| crystal | symmetry | system | functional | remark | result | experimental value |
|---|---|---|---|---|---|---|
| NbMn8Co3 | P3m1 | - | DFT-r2SCAN | doubtful | density of states within about 0.4 eV of the Fermi energy 0.794 states/eV per atom; spin polarization near EF -10.00 %; single-crystal elastic constant C11 52.79 GPa; single-crystal elastic constant C12 -64.10 GPa; single-crystal elastic constant C13 50.47 GPa; single-crystal elastic constant C33 221.9 GPa | - |
| Ba₆Cu₅O₁₅ | R32, no. 155 | - | DFT-PBEsol | - | density of states within about 0.4 eV of the Fermi energy 0.548 states/eV per atom; spin polarization near EF 52.01 %; max. atomic spin moment ms 0.734 μ_B | - |
| CrGa | Pm3̄m, no. 221 | +1.6% uniaxial deformation along [111], cell otherwise fixed | MS0 | - | density of states within about 0.4 eV of the Fermi energy 0.428 states/eV per atom; max. atomic spin moment ms 3.475 μ_B | - |
| LaMnPtGe₂ | I4̄m2, no. 119 | (001) in-plane biaxial strain of -1% | mBEEF | - | density of states within about 0.4 eV of the Fermi energy 0.407 states/eV per atom; max. atomic spin moment ms 3.870 μ_B | - |
| TaNb2Ni2Al7 | Cm | - | optB86b-vdW | - | density of states within about 0.4 eV of the Fermi energy 0.609 states/eV per atom | - |
| Sc₃Zn₄Si₄ | Immm, no. 71 | -3.6% uniaxial deformation along [010], cell otherwise fixed | DFT-PBEsol | - | density of states within about 0.4 eV of the Fermi energy 0.416 states/eV per atom; strain-induced change in total energy 12.75 meV/atom; longitudinal stress in uniaxial tension (+) or compression (−) -7.176 GPa | - |
| Sc3UCo6Ge2 | P3m1 | +1% biaxial strain in the (0001) plane | DFT-HSE06 | - | density of states within about 0.4 eV of the Fermi energy 0.524 states/eV per atom; strain-induced change in total energy 2.135 meV/atom; ⟨σ∥⟩ (tension positive) 2.241 GPa | - |
| Pt₁₆ZrBi | C2/m, no. 12 | - | DFT-PBEsol | - | density of states within about 0.4 eV of the Fermi energy 0.921 states/eV per atom; Hill-averaged shear modulus GH 72.47 GPa; modulus of elasticity (Hill average) 198.4 GPa; isotropic Poisson ratio (VRH) 0.369; longitudinal acoustic velocity (polycrystalline average) 4.162 km s⁻¹; isotropic aggregate VS 1.899 km s⁻¹ | - |
| TiMo₃Se₅Te₃ | Cm, no. 8 | (100) in-plane biaxial strain of +2.25% | r²SCAN+D3(BJ) | - | density of states within about 0.4 eV of the Fermi energy 0.386 states/eV per atom; strain-induced change in total energy 9.788 meV/atom; ⟨σ∥⟩ (tension positive) 2.864 GPa | - |
| Ir3Cd7 | Im-3m | - | DFT (LDA) | - | density of states within about 0.4 eV of the Fermi energy 0.493 states/eV per atom | - |
| BaVNiAs₂ | I4̄m2, no. 119 | two-up, one-down spin sequence | DFT-PBEsol | - | density of states within about 0.4 eV of the Fermi energy 0.579 states/eV per atom; spin polarization near EF 13.20 %; max. atomic spin moment ms 1.119 μ_B; energy relative to the ferromagnetically initialized solution 4.566 meV per V atom | - |
| Mn3Cu2IrSi6 | C2/m | - | r²SCAN+rVV10 | - | density of states within about 0.4 eV of the Fermi energy 0.451 states/eV per atom | - |
| FeCo₃Pt₄Ni₆ | Pm, no. 6 | - | DFT-HSE06 | doubtful: the cell isn't fully relaxed | density of states within about 0.4 eV of the Fermi energy 0.318 states/eV per atom; spin polarization near EF -19.04 %; max. atomic spin moment ms 3.453 μ_B | - |
| Ni₅Al | Pmmn, no. 59 | - | DFT-HSE06 | - | density of states within about 0.4 eV of the Fermi energy 0.379 states/eV per atom; spin polarization near EF -34.76 %; max. atomic spin moment ms 0.766 μ_B | - |
| CrMoP₂ | P6̄m2, no. 187 | P6̄m2 site ordering, fraction of unlike pairs = 12% | DFT-r2SCAN | - | density of states within about 0.4 eV of the Fermi energy 0.491 states/eV per atom | - |
| CaCu₄SbAs | Cmmm, no. 65 | pressure: 3 GPa | WC | - | density of states within about 0.4 eV of the Fermi energy 0.237 states/eV per atom | - |
| α-Fe | - | 120° spin-spiral state | DFT-PBEsol | - | density of states within about 0.4 eV of the Fermi energy 1.260 states/eV per atom; max. atomic spin moment ms 1.953 μ_B; energy referenced to the calculation started from parallel spins 135.5 meV per Fe atom | Fe (Im-3m): ordered moment = 2.18 μB (for Fe, net of 3d and 4s parts, neutron diffraction) |
| Sc2Zr6AsP3 | Amm2 | - | TM | - | density of states within about 0.4 eV of the Fermi energy 0.625 states/eV per atom | - |
| PtSn₂Nb₂S₁₀ | P3̄m1, no. 164 | pressure: 2 GPa | HSE06+D3(BJ) | - | density of states within about 0.4 eV of the Fermi energy 0.201 states/eV per atom | - |
| CrMn₃Te₈ | R3̄m, no. 166 | - | rev-vdW-DF2+SOC | - | density of states within about 0.4 eV of the Fermi energy 0.557 states/eV per atom; max. atomic spin moment ms 2.974 μ_B; highest atom-resolved orbital moment mL in absolute value 0.071 μ_B | - |
| Cu₉In₂Ge | P4/mmm, no. 123 | (110) in-plane biaxial strain of -1% | optB88-vdW | - | density of states within about 0.4 eV of the Fermi energy 0.302 states/eV per atom | - |
| Lu₂SbTe | Fd3̄m, no. 227 | constrained to the Y₂SbTe lattice | DFT-PBEsol | - | density of states within about 0.4 eV of the Fermi energy 0.392 states/eV per atom | - |
| Li₃MgIr₄Zn₄ | Cm, no. 8 | - | OFR2 | - | density of states within about 0.4 eV of the Fermi energy 0.601 states/eV per atom | - |
| Sn₃GeSi₈ | Cm, no. 8 | -2.25% uniaxial deformation along [001], cell otherwise fixed | DFT-r2SCAN | - | density of states within about 0.4 eV of the Fermi energy 0.083 states/eV per atom; strain-induced change in total energy 4.978 meV/atom; longitudinal stress in uniaxial tension (+) or compression (−) -2.764 GPa | - |
| C4N5S3 | P-1 | +2% uniaxial strain along [010] | DFT (LDA) | - | density of states within about 0.4 eV of the Fermi energy 0.184 states/eV per atom | - |
| TiMo₂ | P6₃/mmc, no. 194 | - | r²SCAN+rVV10 | - | density of states within about 0.4 eV of the Fermi energy 0.686 states/eV per atom | - |
| Ni₉BiSb₂O₃ | P3̄m1, no. 164 | [0001]–[11̄00] shear strain: +1.2% | DFT-r2SCAN | - | density of states within about 0.4 eV of the Fermi energy 0.676 states/eV per atom; strain-induced change in total energy 0.162 meV/atom; shearing stress (τ) 0.331 GPa | - |
| HfNi6Ge6 | P6/mmm | +1.5% biaxial strain in the (0001) plane | DFT-PBEsol | - | density of states within about 0.4 eV of the Fermi energy 0.579 states/eV per atom; strain-induced change in total energy 5.409 meV/atom; ⟨σ∥⟩ (tension positive) 4.438 GPa | - |
| Pd6Au5In | P2/m | - | DFT-r2SCAN | doubtful: the average over energy may be far from the value at the Fermi level itself, and can even change the other way | density of states within about 0.4 eV of the Fermi energy 0.395 states/eV per atom | - |
| W₂Fe₃As | P6₃/mmc, no. 194 | parallel spin alignment | DFT-PBEsol | - | density of states within about 0.4 eV of the Fermi energy 1.182 states/eV per atom; spin polarization near EF -35.14 %; max. atomic spin moment ms 1.114 μ_B | - |
| MnZn3Pt12 | Im-3m | - | DFT (LDA) | - | density of states within about 0.4 eV of the Fermi energy 0.796 states/eV per atom; spin polarization near EF 11.65 %; max. atomic spin moment ms 3.460 μ_B | - |
| Cu₂CdSnTe₄ | P1, no. 1 | - | DFT-HSE06 | - | density of states within about 0.4 eV of the Fermi energy 0.166 states/eV per atom | - |